First-principles data

2D heterostructure PbI₂/PbFI by r2SCAN+rVV10 with HSE06 band edges (remark: this method failed a lab check: barrier for holes) -> valence band offset of PbFI with respect to PbI₂ -0.123 eV
2D heterostructure ZrSeS/PtTe₂ by r2SCAN+rVV10 with HSE06 band edges (remark: unreliable, as it has next to no gap; this method failed a lab check: barrier for holes) -> valence band offset of PtTe₂ with respect to ZrSeS 1.39 eV
2D heterostructure ZrSe₃/HgI₂ by r2SCAN+rVV10 with HSE06 band edges (remark: this method failed a lab check: barrier for holes) -> valence band offset of HgI₂ with respect to ZrSe₃ -0.672 eV
2D heterostructure ZrS₃/WSeS by r2SCAN+rVV10 with HSE06 band edges (remark: this method failed a lab check: barrier for holes) -> valence band offset of WSeS with respect to ZrS₃ 0.660 eV